Computed values

When the (0 0 1) face of Mg6Pt5Ag [P2/m, #10] (6.8-Å-thick slab) is calculated with hybrid DFT (HSE06) (remark: doubtful), the N(E) within ~0.2 eV of EF is 0.262 states/eV per atom.
We ran DFT (PBEsol) on a (0001)-oriented film of Ir4Co (~11 Å thick ({111} of the parent cubic lattice), outermost Ir replaced by Rh) and found that its N(E) within ~0.2 eV of EF is 1.403 states/eV per atom, its spin polarization P close to the Fermi level is -7.52 % and its max. atomic spin moment ms is 1.473 μ_B.
When the (0001) face of RhCu2 [P-3m1, #164] (6.3-Å-thick slab) is calculated with DFT (PBEsol), the N(E) within ~0.2 eV of EF is 1.121 states/eV per atom.
We ran hybrid DFT (HSE06) on In5N2AsSb2 [Cm] and found that its N(E) within ~0.2 eV of EF is 0.102 states/eV per atom.